Computed values

HSE06 hybrid DFT gives Fr2Se2S in Cmc2_1 (remark: doubtful: it includes the strain energy of another functional's geometry) an excess enthalpy over a mechanical mixture of Cmc21 Fr2Se3 and Cmc21 Fr2S3 of 23.51 meV/atom.

rMS-RPBEl predicts that Fr4SeS5 in Cm has an excess enthalpy over a mechanical mixture of Cmc21 Fr2Se3 and Cmc21 Fr2S3 of 2.562 meV/atom.